DFT results

Al_i in amorphous LaAlO<sub>3</sub>, charge state +3, averaged over cells by PBEsol on r²SCAN geometries (remark: not checked against measurements; a learned potential made the glass; a lower path may be missing) → E<sub>m</sub> for migration 10 Å away from the lowest-energy site 3.17 eV
an extra Ru atom in amorphous SiBCN with 8% H, charge +1, mean over cells by r²SCAN+rVV10 on r²SCAN geometries (remark: not checked against measurements; the glass is a bond-switching model; the guest binds to a flaw of the glass in some cells; charge or spin leaves the guest in some cells; an electronic state is unsure) → E<sub>m</sub> for migration 10 Å away from the lowest-energy site 3.22 eV
an extra Na atom in porous organosilicate glass (SiCOH) with two methyl groups to three Si, charge 0, mean over cells by r2SCAN (remark: not checked against measurements; the glass is a bond-switching model) → E<sub>m</sub> for migration 10 Å away from the lowest-energy site 0.24 eV
Co_i in amorphous Si<sub>3</sub>N<sub>4</sub>, charge state +1, averaged over cells by r2SCAN (remark: not checked against measurements; a learned potential made the glass; the guest binds to a flaw of the glass in some cells; a lower path may be missing) → E<sub>m</sub> for migration 10 Å away from the lowest-energy site 2.58 eV
Cu_i in amorphous As<sub>2</sub>Se<sub>3</sub>, charge state 0, averaged over cells by HSE06 on r²SCAN geometries (remark: not checked against measurements; a learned potential made the glass; charge or spin leaves the guest in some cells; the guest binds to a flaw of the glass in some cells) → E<sub>m</sub> for migration 10 Å away from the lowest-energy site 0.73 eV
Na_i in amorphous Al<sub>3</sub>O<sub>3</sub>N, charge state +1, averaged over cells by HSE06 on r²SCAN geometries (remark: not checked against measurements; a learned potential made the glass; a lower path may be missing) → E<sub>m</sub> for migration 10 Å away from the lowest-energy site 2.83 eV
In_i in amorphous Si<sub>3</sub>N<sub>4</sub>, charge state +1, averaged over cells by PBEsol on r²SCAN geometries (remark: not checked against measurements; a learned potential made the glass; the guest binds to a flaw of the glass in some cells; charge or spin leaves the guest in some cells; a lower path may be missing) → E<sub>m</sub> for migration 10 Å away from the lowest-energy site 5.15 eV
atomic Zn incorporated interstitially in silicon-rich a-SiN:H ([H] = 13 at.%), charge state 0, averaged over cells by DD-PBE0 on r²SCAN geometries (remark: not checked against measurements; the glass is a bond-switching model) → E<sub>m</sub> for migration 10 Å away from the lowest-energy site 2.28 eV
one additional Zn atom in an sp²-bonded amorphous BN network, charge state 0, averaged over cells by HSE06 on r²SCAN geometries (remark: not checked against measurements; the glass is a bond-switching model; charge or spin leaves the guest in some cells; an electronic state is unsure; may be too low, as a lower state was found) → E<sub>m</sub> for migration 10 Å away from the lowest-energy site 3.32 eV
an extra In atom in organosilicate glass (SiCOH) with two methyl groups to three Si, charge +1, mean over cells by PBEsol on r²SCAN geometries (remark: not checked against measurements; the glass is a bond-switching model) → E<sub>m</sub> for migration 10 Å away from the lowest-energy site 0.76 eV
atomic Cu incorporated interstitially in silicon-rich a-SiN:H ([H] = 13 at.%), charge state +1, averaged over cells by r²SCAN+rVV10 on r²SCAN geometries (remark: not checked against measurements; the glass is a bond-switching model) → E<sub>m</sub> for migration 10 Å away from the lowest-energy site 2.03 eV
extra molybdenum atom in a borosilicate glass with four B to 15 Si atoms, charge state 0, averaged over cells by DD-PBE0 on r²SCAN geometries (remark: not checked against measurements; the glass is a bond-switching model) → E<sub>m</sub> for migration 10 Å away from the lowest-energy site 1.92 eV
Li_i in amorphous La<sub>2</sub>O<sub>3</sub>, charge state +1, averaged over cells by HSE06 on r²SCAN geometries (remark: not checked against measurements; a learned potential made the glass) → E<sub>m</sub> for migration 10 Å away from the lowest-energy site 1.80 eV
Al_i in amorphous Zn<sub>2</sub>SiO<sub>4</sub>, charge state +1, averaged over cells by PBEsol on r²SCAN geometries (remark: not checked against measurements; a learned potential made the glass) → E<sub>m</sub> for migration 10 Å away from the lowest-energy site 3.52 eV
Cu atom inserted into amorphous SiBCN containing 8% H, charge state +1, averaged over cells by r²SCAN+rVV10 on r²SCAN geometries (remark: not checked against measurements; the glass is a bond-switching model; the guest binds to a flaw of the glass in some cells; may be too low, as a lower state was found) → E<sub>m</sub> for migration 10 Å away from the lowest-energy site 1.92 eV
Li atom inserted into amorphous SiOCN containing 11% H, charge state +1, averaged over cells by PBEsol on r²SCAN geometries (remark: not checked against measurements; the glass is a bond-switching model) → E<sub>m</sub> for migration 10 Å away from the lowest-energy site 0.84 eV